First-principles data

1. ordered Sn0.5Si0.5O2 in I-4: HSE06 hybrid DFT net magnetic moment 0.0 μB/atom
2. In4S2Se3 in C2/m, neutral missing In atom (VIn): r²SCAN+rVV10 change of the net moment by a vacancy 1 μB